| crystal | symmetry | system | theory | lattice constant a [Å] | lattice constant c [Å] | mean distance from the doped site to its 14 nearest neighbours [Å] | change in volume per atom [%] |
|---|---|---|---|---|---|---|---|
| PtNi2CuAl4 | P4mm | Al-site Ge (GeAl) (next to 6 Al and 8 Ni), 1/16 substitution | r2SCAN meta-GGA | 2.930 | 11.85 | 2.659 | 0.100 |